Q: What does mBEEF give for BeAsP [#33] (remark: doubtful: it includes the strain energy of another functional's geometry)?
A: The formation enthalpy is -0.32 eV per atom.

Task: estimate the DFT-PBEsol result for Ni$_2$RuWGe$_2$ [#99].
Answer: formation enthalpy -0.03 eV per atom

Task: estimate the SevenNet-0 (machine-learned potential) result for Ge$_6$SiO$_8$ [#216].
Answer: formation enthalpy -1.57 eV per atom

Task: estimate the PET-OMat-S (machine-learned potential) result for RuCu$_7$ [#225].
Answer: formation enthalpy 0.15 eV per atom

Task: estimate the PET-MAD-S 1.6 (machine-learned potential) result for Bi$_2$Pb$_2$S$_3$Po$_2$ [#164] (remark: doubtful: it includes the strain energy of another functional's geometry).
Answer: formation enthalpy -0.44 eV per atom

Task: estimate the DFT-r2SCAN result for Cd2Fe2Ge2N [C2/m] (remark: doubtful: it includes the strain energy of another functional's geometry).
Answer: formation enthalpy 0.35 eV per atom

Task: estimate the DFT-HSE06 result for Ga$_2$Sr$_3$As$_4$ [#12] (remark: doubtful: it includes the strain energy of another functional's geometry).
Answer: formation enthalpy -0.95 eV per atom

Q: What does SevenNet-0 (machine-learned potential) give for PbMnSr [#129] (remark: not the ground state)?
A: The formation enthalpy is -0.11 eV per atom.

Task: estimate the OFR2 result for Lu3NiGa2In3 [P-62m] (remark: doubtful: it includes the strain energy of another functional's geometry).
Answer: formation enthalpy -0.59 eV per atom

Task: estimate the optPBE-vdW result for Sn$_3$CoNi$_3$ [#8] (remark: doubtful: it includes the strain energy of another functional's geometry).
Answer: formation enthalpy 0.01 eV per atom

Task: estimate the BEEF-vdW result for Bi$_2$CoLa$_4$ [#65].
Answer: formation enthalpy -0.60 eV per atom

Task: estimate the vdW-DF2 result for ZnLiCa$_2$Ba$_2$ [#38] (remark: doubtful: it includes the strain energy of another functional's geometry).
Answer: formation enthalpy -0.05 eV per atom

Task: estimate the DFT-HSE06 result for ZnRu$_2$W [#123].
Answer: formation enthalpy -0.18 eV per atom

Q: What does TPSS give for Zr3Co2PdAl3 [P-62m] (remark: doubtful: it includes the strain energy of another functional's geometry)?
A: The formation enthalpy is -0.63 eV per atom.

Q: What does PET-OMat-S (machine-learned potential) give for MoCo2 [I41/amd]?
A: The formation enthalpy is 0.05 eV per atom.

Task: estimate the DFT-PBEsol result for FeZnLiO$_3$ [#5] (remark: doubtful: it relaxed to a cell whose proportions differ from the given one's by over 8%).
Answer: formation enthalpy -1.51 eV per atom

Task: estimate the DFT-r2SCAN result for Ru$_6$Nb$_4$Ta$_3$ [#166].
Answer: formation enthalpy -0.25 eV per atom

Q: What does MACE-MPA-0 (machine-learned potential) give for Ga$_2$AsTe [#194]?
A: The formation enthalpy is -0.16 eV per atom.

Task: estimate the rVV10 result for As$_2$SeSBr$_2$ [#6].
Answer: formation enthalpy -0.45 eV per atom

Experiment gives GaSe (phase not stated) a formation enthalpy of -145 kJ/mol (single crystal, 298.15 K, combustion and synthesis calorimetry).
Q: What does DFT (LDA) give for GaSe (gallium monoselenide) [#139]?
A: The formation enthalpy is -0.41 eV per atom.

Task: estimate the DFT-r2SCAN result for Ni$_3$BaSi [#129].
Answer: formation enthalpy -0.11 eV per atom

Q: What does DFT-PBEsol give for Sn6CuTeSe [P-6]?
A: The formation enthalpy is -0.01 eV per atom.

Task: estimate the DFT-HSE06 result for TlHg$_2$CsTe$_4$ [#23].
Answer: formation enthalpy -0.45 eV per atom

Task: estimate the DFT-r2SCAN result for InSr [#166] (started as CuPt type).
Answer: formation enthalpy -0.29 eV per atom